DFT results

Crystal; Case; Theory; Remark; Result
H/Ge(100)-(2×1) at 1 ML coverage (one H on each dimerized Ge); band of the Ge-H stretch of GeH bonded to three Ge (3 modes per cell) at the reacting site after the step Ge-H* + Hf(NMe2)4 → Ge-Hf(NMe2)3* + HNMe2, computational cell 1.3 nm² in area; rev-vdW-DF2; the product may have lower forms; ⟨d⟩ of the stretching bonds 1.563 angstrom
zircon-type hafnium(IV) silicate; N_O-H_i pair, charge -1, spin 1/2, about C1 symmetry, nucleus: Hf with 8 O at 2.18 to 2.31 Å, with the most spin; PBEsol on HSE06 geometries; "hardly checked against measurements for such a metal; this charge is never the stable one; not a gapped ground state in this method; the orbital term is left out, and may be large; the isotropic part lacks core polarization"; "A_iso(¹⁷⁷Hf) -50.6 MHz; ¹⁷⁷Hf anisotropic hyperfine parameter b (A∥ = a + 2b) -12.0 MHz"